Simulation summary

With LDA, we obtain for As4Te4SeS [P2/m] a softest optical mode frequency at q = 0 (negative if unstable) of 54.18 cm^-1.
Calculations on Sc2Ru2Al intermetallic [Immm] (-0.8% (001) biaxial strain) with r²SCAN yield a softest optical mode frequency at q = 0 (negative if unstable) of 114.0 cm^-1.
Calculations on Ti3Zn2Ga [P4/mmm] (+0.75% biaxial strain in the (001) plane) with PET-OMat-S (machine-learned potential) yield a softest optical mode frequency at q = 0 (negative if unstable) of 102.6 cm^-1.
With HSE, we obtain for Sc2HfCu intermetallic [P4/mmm] (+1% [001] uniaxial strain) a softest optical mode frequency at q = 0 (negative if unstable) of 63.03 cm^-1.
With GGA-PBEsol, we obtain for YPd [Cmcm] a softest optical mode frequency at q = 0 (negative if unstable) of 93.60 cm^-1.
With r2SCAN+D3(BJ)-ATM, we obtain for KB2NbO6 [R-3] a softest optical mode frequency at q = 0 (negative if unstable) of 120.3 cm^-1, a ⟨ε∞⟩ of 3.452, a directionally averaged long-wavelength refractive index of 1.858 and a double refraction (ne − no) of -0.321.
Calculations on HgLi2SiSe2Te2 [Fmm2] (+3.6% shear deformation between [010] and [100]) with PBEsol+D3(BJ) yield a softest optical mode frequency at q = 0 (negative if unstable) of 17.36 cm^-1.
With GGA-PBEsol, we obtain for Pt2Cu3 intermetallic [C2/m] a softest optical mode frequency at q = 0 (negative if unstable) of 106.2 cm^-1, a λep of 0.157 and an electron mean free path (EMFP) at 300 K of 17.63 nm.
Calculations on SnSr2O2SeS [Cm] with r²SCAN yield a softest optical mode frequency at q = 0 (negative if unstable) of 82.32 cm^-1, a ⟨ε∞⟩ of 4.962 and a directionally averaged long-wavelength refractive index of 2.227.
Calculations on Ti4Ru4C3N [I4mm] with MACE-MPA-0 (machine-learned potential) yield a softest optical mode frequency at q = 0 (negative if unstable) of 61.03 cm^-1.
Calculations on SrPdAg4 intermetallic [P-6m2] (lattice parameters set to SrPdCu4 values) with PET-OMat-S (machine-learned potential) yield a softest optical mode frequency at q = 0 (negative if unstable) of -43.05 cm^-1.
With SevenNet-0 (machine-learned potential), we obtain for magnesium oxide (MgO) [P3m1] a softest optical mode frequency at q = 0 (negative if unstable) of 92.67 cm^-1.